First-principles data

With r2SCAN+rVV10, we obtain for NaCa₂YCl₈ [P2/m, monoclinic] a Ca quadrupolar coupling constant CQ (absolute value) of 0.790 MHz, a Ca NQR frequency ν_NQR (highest line) of 0.168 MHz, a principal EFG component Vzz at the Y site of 3.40 ×10²¹ V/m² and an asymmetry parameter of the electric field gradient at Y of 0.60.
Calculations on Sc₄Ru₂Cu [R3̄m, rhombohedral] with DFT-r2SCAN yield a Cu quadrupolar coupling constant CQ (absolute value) of 3.85 MHz and a Cu NQR frequency ν_NQR (highest line) of 1.93 MHz.
Calculations on La₂AuAl₃ [P6₃/mmc, hexagonal] with DFT-r2SCAN yield an Al quadrupolar coupling constant CQ (absolute value) of 5.53 MHz and an Al NQR frequency ν_NQR (highest line) of 1.64 MHz.
Calculations on MnPdPt₄As [P4/mmm, tetragonal] with DFT-r2SCAN yield an As quadrupolar coupling constant CQ (absolute value) of 19.9 MHz and an As NQR frequency ν_NQR (highest line) of 9.97 MHz.
Calculations on BaMg₂(PO₄)₂ [R3̄, rhombohedral] with DFT-r2SCAN yield a Mg quadrupolar coupling constant CQ (absolute value) of 1.17 MHz, a Mg NQR frequency ν_NQR (highest line) of 0.351 MHz, a principal EFG component Vzz at the P site of -2.75 ×10²¹ V/m² and an asymmetry parameter of the electric field gradient at P of 0.00.
With DFT-r2SCAN, we obtain for Ba₂MgZn₇ [P4̄m2, tetragonal] a Mg quadrupolar coupling constant CQ (absolute value) of 2.24 MHz and a Mg NQR frequency ν_NQR (highest line) of 0.672 MHz.
Calculations on Mo₄InGaC₂ [P6̄m2, hexagonal] with DFT-r2SCAN yield a Ga quadrupolar coupling constant CQ (absolute value) of 48.1 MHz, a Ga NQR frequency ν_NQR (highest line) of 24.1 MHz, a principal EFG component Vzz at the C site of 0.10 ×10²¹ V/m² and an asymmetry parameter of the electric field gradient at C of 0.00.
Calculations on V₂Pd₈Cu [Immm, orthorhombic] with DFT-r2SCAN yield a Cu quadrupolar coupling constant CQ (absolute value) of 7.80 MHz and a Cu NQR frequency ν_NQR (highest line) of 4.27 MHz.
Calculations on defect chalcopyrite CoGa₂S₄ with DFT-r2SCAN yield a S quadrupolar coupling constant CQ (absolute value) of 16.4 MHz and a S NQR frequency ν_NQR (highest line) of 8.66 MHz.
Calculations on RbK₂Tl₂Cl₅ [Immm, orthorhombic] with r2SCAN+rVV10 yield a K quadrupolar coupling constant CQ (absolute value) of 0.605 MHz, a K NQR frequency ν_NQR (highest line) of 0.327 MHz, a principal EFG component Vzz at the Tl site of -1.33 ×10²¹ V/m² and an asymmetry parameter of the electric field gradient at Tl of 0.74.
With DFT-r2SCAN, we obtain for TiPt8Cu2 [C2/m] a Cu quadrupolar coupling constant CQ (absolute value) of 4.36 MHz and a Cu NQR frequency ν_NQR (highest line) of 2.48 MHz.
With DFT-r2SCAN, we obtain for Li₄GeRuO₆ [C2, monoclinic] a Ru quadrupolar coupling constant CQ (absolute value) of 216 MHz and a Ru NQR frequency ν_NQR (highest line) of 64.9 MHz.
Calculations on Sr₂InNpO₆ [P2₁/c, monoclinic] with r2SCAN+U yield an In quadrupolar coupling constant CQ (absolute value) of 45.5 MHz and an In NQR frequency ν_NQR (highest line) of 7.27 MHz.
With r2SCAN+rVV10, we obtain for C₁₂H₂₈Cl₂CuN₄O₂ [P1̄, triclinic] an O quadrupolar coupling constant CQ (absolute value) of 11.4 MHz, an O NQR frequency ν_NQR (highest line) of 3.10 MHz, a principal EFG component Vzz at the Cl site of 9.81 ×10²¹ V/m², an asymmetry parameter of the electric field gradient at Cl of 0.02, a Cl quadrupolar coupling constant CQ (absolute value) of 19.4 MHz and a Cl NQR frequency ν_NQR (highest line) of 9.69 MHz.
Calculations on Ru₂Re(NH₃)₁₀Cl₁₀ [C2/m, monoclinic] with r2SCAN+rVV10 yield a Re quadrupolar coupling constant CQ (absolute value) of 343 MHz and a Re NQR frequency ν_NQR (highest line) of 91.6 MHz.
Calculations on NbV₂Mo [Pmma, orthorhombic] with DFT-r2SCAN yield a Mo quadrupolar coupling constant CQ (absolute value) of 2.29 MHz and a Mo NQR frequency ν_NQR (highest line) of 0.620 MHz.
With DFT-r2SCAN, we obtain for Pd2GeSb [Pmc21] a Sb quadrupolar coupling constant CQ (absolute value) of 124 MHz and a Sb NQR frequency ν_NQR (highest line) of 34.4 MHz.
With DFT-r2SCAN, we obtain for ScZr₂Cu₂ [P4/mbm, tetragonal] a Zr quadrupolar coupling constant CQ (absolute value) of 16.2 MHz, a Zr NQR frequency ν_NQR (highest line) of 4.86 MHz, a principal EFG component Vzz at the Cu site of 4.18 ×10²¹ V/m², an asymmetry parameter of the electric field gradient at Cu of 0.63, a Cu quadrupolar coupling constant CQ (absolute value) of 22.2 MHz and a Cu NQR frequency ν_NQR (highest line) of 11.8 MHz.
With r2SCAN+rVV10, we obtain for C4H16B2N2 [P-1] a N quadrupolar coupling constant CQ (absolute value) of 2.97 MHz and a N NQR frequency ν_NQR (highest line) of 2.69 MHz.
With DFT-r2SCAN, we obtain for MgPt₂Zn [I4/mmm, tetragonal] a Zn quadrupolar coupling constant CQ (absolute value) of 6.51 MHz and a Zn NQR frequency ν_NQR (highest line) of 1.95 MHz.
Calculations on LaCo12B6 [R-3m] with DFT-r2SCAN yield a B quadrupolar coupling constant CQ (absolute value) of 0.651 MHz and a B NQR frequency ν_NQR (highest line) of 0.345 MHz.
With r2SCAN+U, we obtain for Ac₃Ni₂ScO₉ [P3̄m1, trigonal] a Sc quadrupolar coupling constant CQ (absolute value) of 2.47 MHz and a Sc NQR frequency ν_NQR (highest line) of 0.530 MHz.
With DFT-r2SCAN, we obtain for TiGeAs [P4/nmm, tetragonal] a Ge quadrupolar coupling constant CQ (absolute value) of 54.3 MHz, a Ge NQR frequency ν_NQR (highest line) of 9.05 MHz, a principal EFG component Vzz at the As site of 3.87 ×10²¹ V/m², an asymmetry parameter of the electric field gradient at As of 0.00, an As quadrupolar coupling constant CQ (absolute value) of 29.1 MHz and an As NQR frequency ν_NQR (highest line) of 14.5 MHz.
With r2SCAN+rVV10, we obtain for Ba₂Pd₂Bi [C2/c, monoclinic] a Pd quadrupolar coupling constant CQ (absolute value) of 237 MHz, a Pd NQR frequency ν_NQR (highest line) of 68.6 MHz, a principal EFG component Vzz at the Bi site of 35.6 ×10²¹ V/m², an asymmetry parameter of the electric field gradient at Bi of 0.41, a Bi quadrupolar coupling constant CQ (absolute value) of 363 MHz and a Bi NQR frequency ν_NQR (highest line) of 59.7 MHz.